Relaxed structures from a DFT study of Al3Sc (Pm-3m); L12 structure, in shear on (110) along [001]

They can include metastable forms, forms that only their symmetry keeps from distorting, and reference structures, such as a clean host or a free molecule. Many lattices were held, and may come from another functional.

The crystal (Al3Sc), relaxed in r2SCAN with its shear strain held at 1.4% and its other strains free:
{"group": "C2/m", "cell": {"a": 5.775, "b": 5.774, "c": 4.083, "beta": 90.8}, "sites": [["Al", "2b", 0, 0.5, 0], ["Al", "4f", 0.25, 0.25, 0.5], ["Sc", "2a", 0, 0, 0]]}

The crystal (Al3Sc), relaxed in r2SCAN with its shear strain held at 3.5% and its other strains free:
{"group": "C2/m", "cell": {"a": 5.781, "b": 5.776, "c": 4.085, "beta": 92.0}, "sites": [["Al", "2b", 0, 0.5, 0], ["Al", "4f", 0.25, 0.25, 0.5], ["Sc", "2a", 0, 0, 0]]}

The crystal (Al3Sc), relaxed in r2SCAN with its shear strain held at 7% and its other strains free:
{"group": "C2/m", "cell": {"a": 5.8, "b": 5.783, "c": 4.091, "beta": 94.0}, "sites": [["Al", "2b", 0, 0.5, 0], ["Al", "4f", 0.25, 0.25, 0.5], ["Sc", "2a", 0, 0, 0]]}

The crystal (Al3Sc), relaxed in r2SCAN with its shear strain held at 10.5% and its other strains free:
{"group": "C2/m", "cell": {"a": 5.831, "b": 5.791, "c": 4.104, "beta": 95.97}, "sites": [["Al", "2b", 0, 0.5, 0], ["Al", "4f", 0.25, 0.25, 0.5], ["Sc", "2a", 0, 0, 0]]}

The crystal (Al3Sc), relaxed in r2SCAN with its shear strain held at 14% and its other strains free:
{"group": "C2/m", "cell": {"a": 5.88, "b": 5.803, "c": 4.119, "beta": 97.9}, "sites": [["Al", "2b", 0, 0.5, 0], ["Al", "4f", 0.25, 0.25, 0.5], ["Sc", "2a", 0, 0, 0]]}

The crystal (Al3Sc), relaxed in r2SCAN with its shear strain held at 17.5% and its other strains free:
{"group": "C2/m", "cell": {"a": 5.947, "b": 5.822, "c": 4.134, "beta": 99.78}, "sites": [["Al", "2b", 0, 0.5, 0], ["Al", "4f", 0.25, 0.25, 0.5], ["Sc", "2a", 0, 0, 0]]}

The crystal (Al3Sc), relaxed in r2SCAN with its shear strain held at 21% and its other strains free:
{"group": "C2/m", "cell": {"a": 6.032, "b": 5.847, "c": 4.148, "beta": 101.6}, "sites": [["Al", "2b", 0, 0.5, 0], ["Al", "4f", 0.25, 0.25, 0.5], ["Sc", "2a", 0, 0, 0]]}

The crystal (Al3Sc), relaxed in r2SCAN with its shear strain held at 24.5% and its other strains free:
{"group": "C2/m", "cell": {"a": 6.129, "b": 5.869, "c": 4.167, "beta": 103.34}, "sites": [["Al", "2b", 0, 0.5, 0], ["Al", "4f", 0.25, 0.25, 0.5], ["Sc", "2a", 0, 0, 0]]}

The crystal (Al3Sc), relaxed in r2SCAN with its shear strain held at 28% and its other strains free:
{"group": "C2/m", "cell": {"a": 6.24, "b": 5.883, "c": 4.194, "beta": 105.02}, "sites": [["Al", "2b", 0, 0.5, 0], ["Al", "4f", 0.25, 0.25, 0.5], ["Sc", "2a", 0, 0, 0]]}

The crystal (Al3Sc), relaxed in r2SCAN with its shear strain held at 31.5% and its other strains free:
{"group": "C2/m", "cell": {"a": 6.377, "b": 5.892, "c": 4.222, "beta": 106.57}, "sites": [["Al", "2b", 0, 0.5, 0], ["Al", "4f", 0.25, 0.25, 0.5], ["Sc", "2a", 0, 0, 0]]}

The crystal (Al3Sc), relaxed in r2SCAN with its shear strain held at 38.5% and its other strains free:
{"group": "C2/m", "cell": {"a": 6.793, "b": 5.903, "c": 4.236, "beta": 109.1}, "sites": [["Al", "2b", 0, 0.5, 0], ["Al", "4f", 0.25, 0.25, 0.5], ["Sc", "2a", 0, 0, 0]]}

The crystal (Al3Sc), relaxed in r2SCAN with its shear strain held at 35% and its other strains free:
{"group": "C2/m", "cell": {"a": 6.556, "b": 5.905, "c": 4.234, "beta": 107.95}, "sites": [["Al", "2b", 0, 0.5, 0], ["Al", "4f", 0.25, 0.25, 0.5], ["Sc", "2a", 0, 0, 0]]}

The crystal (Al3Sc), relaxed in PBEsol with its shear strain held at 1.4% and its other strains free:
{"group": "C2/m", "cell": {"a": 5.761, "b": 5.76, "c": 4.073, "beta": 90.8}, "sites": [["Al", "2b", 0, 0.5, 0], ["Al", "4f", 0.25, 0.25, 0.5], ["Sc", "2a", 0, 0, 0]]}

The crystal (Al3Sc), relaxed in PBEsol with its shear strain held at 3.5% and its other strains free:
{"group": "C2/m", "cell": {"a": 5.767, "b": 5.762, "c": 4.075, "beta": 92.0}, "sites": [["Al", "2b", 0, 0.5, 0], ["Al", "4f", 0.25, 0.25, 0.5], ["Sc", "2a", 0, 0, 0]]}

The crystal (Al3Sc), relaxed in PBEsol with its shear strain held at 7% and its other strains free:
{"group": "C2/m", "cell": {"a": 5.785, "b": 5.77, "c": 4.081, "beta": 94.0}, "sites": [["Al", "2b", 0, 0.5, 0], ["Al", "4f", 0.25, 0.25, 0.5], ["Sc", "2a", 0, 0, 0]]}

The crystal (Al3Sc), relaxed in PBEsol with its shear strain held at 10.5% and its other strains free:
{"group": "C2/m", "cell": {"a": 5.815, "b": 5.779, "c": 4.095, "beta": 95.97}, "sites": [["Al", "2b", 0, 0.5, 0], ["Al", "4f", 0.25, 0.25, 0.5], ["Sc", "2a", 0, 0, 0]]}

The crystal (Al3Sc), relaxed in PBEsol with its shear strain held at 14% and its other strains free:
{"group": "C2/m", "cell": {"a": 5.863, "b": 5.791, "c": 4.11, "beta": 97.91}, "sites": [["Al", "2b", 0, 0.5, 0], ["Al", "4f", 0.25, 0.25, 0.5], ["Sc", "2a", 0, 0, 0]]}

The crystal (Al3Sc), relaxed in PBEsol with its shear strain held at 17.5% and its other strains free:
{"group": "C2/m", "cell": {"a": 5.927, "b": 5.811, "c": 4.126, "beta": 99.79}, "sites": [["Al", "2b", 0, 0.5, 0], ["Al", "4f", 0.25, 0.25, 0.5], ["Sc", "2a", 0, 0, 0]]}

The crystal (Al3Sc), relaxed in PBEsol with its shear strain held at 21% and its other strains free:
{"group": "C2/m", "cell": {"a": 6.012, "b": 5.839, "c": 4.138, "beta": 101.61}, "sites": [["Al", "2b", 0, 0.5, 0], ["Al", "4f", 0.25, 0.25, 0.5], ["Sc", "2a", 0, 0, 0]]}

The crystal (Al3Sc), relaxed in PBEsol with its shear strain held at 24.5% and its other strains free:
{"group": "C2/m", "cell": {"a": 6.104, "b": 5.86, "c": 4.156, "beta": 103.37}, "sites": [["Al", "2b", 0, 0.5, 0], ["Al", "4f", 0.25, 0.25, 0.5], ["Sc", "2a", 0, 0, 0]]}

The crystal (Al3Sc), relaxed in PBEsol with its shear strain held at 28% and its other strains free:
{"group": "C2/m", "cell": {"a": 6.211, "b": 5.878, "c": 4.18, "beta": 105.05}, "sites": [["Al", "2b", 0, 0.5, 0], ["Al", "4f", 0.25, 0.25, 0.5], ["Sc", "2a", 0, 0, 0]]}

The crystal (Al3Sc), relaxed in PBEsol with its shear strain held at 31.5% and its other strains free:
{"group": "C2/m", "cell": {"a": 6.35, "b": 5.896, "c": 4.195, "beta": 106.6}, "sites": [["Al", "2b", 0, 0.5, 0], ["Al", "4f", 0.25, 0.25, 0.5], ["Sc", "2a", 0, 0, 0]]}

The crystal (Al3Sc), relaxed in PBEsol with its shear strain held at 35% and its other strains free:
{"group": "C2/m", "cell": {"a": 6.525, "b": 5.917, "c": 4.197, "beta": 108.0}, "sites": [["Al", "2b", 0, 0.5, 0], ["Al", "4f", 0.25, 0.25, 0.5], ["Sc", "2a", 0, 0, 0]]}

The crystal (Al3Sc), relaxed in PBEsol with its shear strain held at 37.62% and its other strains free:
{"group": "C2/m", "cell": {"a": 6.706, "b": 5.929, "c": 4.178, "beta": 108.85}, "sites": [["Al", "2b", 0, 0.5, 0], ["Al", "4f", 0.25, 0.25, 0.5], ["Sc", "2a", 0, 0, 0]]}

The crystal (Al3Sc), relaxed in PBEsol with its shear strain held at 36.75% and its other strains free:
{"group": "C2/m", "cell": {"a": 6.646, "b": 5.922, "c": 4.186, "beta": 108.57}, "sites": [["Al", "2b", 0, 0.5, 0], ["Al", "4f", 0.25, 0.25, 0.5], ["Sc", "2a", 0, 0, 0]]}

The crystal (Al3Sc), relaxed in RPBE with its shear strain held at 1.4% and its other strains free:
{"group": "C2/m", "cell": {"a": 5.85, "b": 5.849, "c": 4.136, "beta": 90.8}, "sites": [["Al", "2b", 0, 0.5, 0], ["Al", "4f", 0.25, 0.25, 0.5], ["Sc", "2a", 0, 0, 0]]}

The crystal (Al3Sc), relaxed in RPBE with its shear strain held at 3.5% and its other strains free:
{"group": "C2/m", "cell": {"a": 5.856, "b": 5.851, "c": 4.138, "beta": 92.0}, "sites": [["Al", "2b", 0, 0.5, 0], ["Al", "4f", 0.25, 0.25, 0.5], ["Sc", "2a", 0, 0, 0]]}

The crystal (Al3Sc), relaxed in RPBE with its shear strain held at 7% and its other strains free:
{"group": "C2/m", "cell": {"a": 5.876, "b": 5.859, "c": 4.145, "beta": 94.0}, "sites": [["Al", "2b", 0, 0.5, 0], ["Al", "4f", 0.25, 0.25, 0.5], ["Sc", "2a", 0, 0, 0]]}

The crystal (Al3Sc), relaxed in RPBE with its shear strain held at 10.5% and its other strains free:
{"group": "C2/m", "cell": {"a": 5.908, "b": 5.868, "c": 4.158, "beta": 95.97}, "sites": [["Al", "2b", 0, 0.5, 0], ["Al", "4f", 0.25, 0.25, 0.5], ["Sc", "2a", 0, 0, 0]]}

The crystal (Al3Sc), relaxed in RPBE with its shear strain held at 14% and its other strains free:
{"group": "C2/m", "cell": {"a": 5.959, "b": 5.881, "c": 4.174, "beta": 97.9}, "sites": [["Al", "2b", 0, 0.5, 0], ["Al", "4f", 0.25, 0.25, 0.5], ["Sc", "2a", 0, 0, 0]]}

The crystal (Al3Sc), relaxed in RPBE with its shear strain held at 17.5% and its other strains free:
{"group": "C2/m", "cell": {"a": 6.028, "b": 5.896, "c": 4.194, "beta": 99.78}, "sites": [["Al", "2b", 0, 0.5, 0], ["Al", "4f", 0.25, 0.25, 0.5], ["Sc", "2a", 0, 0, 0]]}

The crystal (Al3Sc), relaxed in RPBE with its shear strain held at 21% and its other strains free:
{"group": "C2/m", "cell": {"a": 6.111, "b": 5.918, "c": 4.212, "beta": 101.6}, "sites": [["Al", "2b", 0, 0.5, 0], ["Al", "4f", 0.25, 0.25, 0.5], ["Sc", "2a", 0, 0, 0]]}

The crystal (Al3Sc), relaxed in RPBE with its shear strain held at 24.5% and its other strains free:
{"group": "C2/m", "cell": {"a": 6.205, "b": 5.933, "c": 4.239, "beta": 103.35}, "sites": [["Al", "2b", 0, 0.5, 0], ["Al", "4f", 0.25, 0.25, 0.5], ["Sc", "2a", 0, 0, 0]]}

The crystal (Al3Sc), relaxed in RPBE with its shear strain held at 28% and its other strains free:
{"group": "C2/m", "cell": {"a": 6.312, "b": 5.939, "c": 4.277, "beta": 105.04}, "sites": [["Al", "2b", 0, 0.5, 0], ["Al", "4f", 0.25, 0.25, 0.5], ["Sc", "2a", 0, 0, 0]]}

The crystal (Al3Sc), relaxed in RPBE with its shear strain held at 31.5% and its other strains free:
{"group": "C2/m", "cell": {"a": 6.452, "b": 5.955, "c": 4.298, "beta": 106.59}, "sites": [["Al", "2b", 0, 0.5, 0], ["Al", "4f", 0.25, 0.25, 0.5], ["Sc", "2a", 0, 0, 0]]}

The crystal (Al3Sc), relaxed in RPBE with its shear strain held at 38.5% and its other strains free:
{"group": "C2/m", "cell": {"a": 6.943, "b": 5.967, "c": 4.261, "beta": 108.92}, "sites": [["Al", "2b", 0, 0.5, 0], ["Al", "4f", 0.25, 0.25, 0.5], ["Sc", "2a", 0, 0, 0]]}

The crystal (Al3Sc), relaxed in RPBE with its shear strain held at 35% and its other strains free:
{"group": "C2/m", "cell": {"a": 6.641, "b": 5.967, "c": 4.302, "beta": 107.95}, "sites": [["Al", "2b", 0, 0.5, 0], ["Al", "4f", 0.25, 0.25, 0.5], ["Sc", "2a", 0, 0, 0]]}
